{"compound": "Cu3Te2", "space_group": "P4mm, No. 99", "method": "r2SCAN", "electronic DOS at the Fermi energy [per eV per atom]": 0.37}
{"compound": "YbAgSb", "space_group": "Pnma, No. 62", "method": "r2SCAN", "electronic DOS at the Fermi energy [per eV per atom]": 0.31}
{"compound": "Ho-123 (Ba2HoCu3O7)", "method": "r2SCAN", "electronic DOS at the Fermi energy [per eV per atom]": 0.19}
{"compound": "ScMnCoP2", "space_group": "I-4m2", "method": "r2SCAN", "electronic DOS at the Fermi energy [per eV per atom]": 0.47}
{"compound": "NdMnB4", "space_group": "Pbam", "method": "r2SCAN", "electronic DOS at the Fermi energy [per eV per atom]": 0.26}
{"compound": "NbRh2Zn", "space_group": "Pmmn, No. 59", "method": "r2SCAN", "electronic DOS at the Fermi energy [per eV per atom]": 0.57}
{"compound": "Sc4AsSe2", "space_group": "Cmcm, No. 63", "method": "r2SCAN", "electronic DOS at the Fermi energy [per eV per atom]": 0.67}
{"compound": "Y4Ni3Pd", "space_group": "Pmm2", "method": "r2SCAN", "electronic DOS at the Fermi energy [per eV per atom]": 0.69}